compound; symmetry; functional; permittivity at 633 nm (ε1); permittivity at 633 nm (ε2)
orthorhombic Nb12PdGa3; Pmmm, no. 47; r2SCAN meta-GGA; -8.0; 32
Ba2AgAl; R3m; r²SCAN+rVV10; -8.0; 8.2
orthorhombic Pd5Cu6Zn; Immm, no. 71; r2SCAN meta-GGA; -9.8; 19
tetragonal ThMn2Si2; I4/mmm, no. 139; r2SCAN meta-GGA; 3.0; 25
hexagonal Pd6In2Sb; P-62m, no. 189; r2SCAN meta-GGA; -3.4; 19
rhombohedral ScZrPd2Sn2; R3m, no. 160; r2SCAN meta-GGA; 14; 13
PrCuGa3; I4mm; r2SCAN meta-GGA; -1.1; 32
Ca4Au3Sn; Pmm2; r2SCAN meta-GGA; -2.9; 12
orthorhombic BaSi6; Cmcm, no. 63; r2SCAN meta-GGA; 14; 9.9
hexagonal Zr5Rh3; P63/mcm, no. 193; r2SCAN meta-GGA; -4.0; 25
tetragonal Sc2Co; I4/mcm, no. 140; r2SCAN meta-GGA; -0.50; 21
hexagonal DyRhIn; P-62m, no. 189; r2SCAN meta-GGA; 0.49; 13
cubic MgCoRuSn; F-43m, no. 216; r2SCAN meta-GGA; -4.1; 17
Mg3Pd2Au3; Pmmm; r2SCAN meta-GGA; -9.0; 12
tetragonal CaMnRhSi2; I-4m2, no. 119; r2SCAN meta-GGA; 0.70; 18
cubic MgAl2; Fd-3m, no. 227; r2SCAN meta-GGA; -41; 31
tetragonal La2ZnO2; I4/mmm, no. 139; r2SCAN meta-GGA; 2.2; 2.0
orthorhombic Pd2PtSn2; Cmc21, no. 36; r2SCAN meta-GGA; -2.6; 21
tetragonal Ca2MgZn3Al4; P-4m2, no. 115; r2SCAN meta-GGA; -3.3; 25
SrAgSn4; P21/m; r2SCAN meta-GGA; -19; 21
tetragonal LaAu2ZnSi; I-4m2, no. 119; r2SCAN meta-GGA; -2.9; 25
Re3N; P-6m2; r2SCAN meta-GGA; 12; 17
monoclinic SrAu2Zn3; C2/m, no. 12; r2SCAN meta-GGA; -14; 14
hexagonal ScNi2Zn3; P6/mmm, no. 191; r2SCAN meta-GGA; -2.2; 13
In8GaSn2; Immm; r2SCAN meta-GGA; -40; 23
tetragonal YSc2Ir3; P4/mmm, no. 123; r2SCAN meta-GGA; -9.2; 12
tetragonal Mg4PtAu; P4/mmm, no. 123; r2SCAN meta-GGA; -19; 15
orthorhombic Mg5AgAu6; Immm, no. 71; r2SCAN meta-GGA; -26; 15
Y2Rh3Ir; R-3m; r2SCAN meta-GGA; -13; 30
cubic MgTiCu2; Fm-3m, no. 225; r2SCAN meta-GGA; -3.1; 14
tetragonal Fe3Co4Al; P4/mmm, no. 123; r2SCAN meta-GGA; 0.33; 26
cubic BaPt3Ge3; Pm-3n, no. 223; r2SCAN meta-GGA; -7.7; 11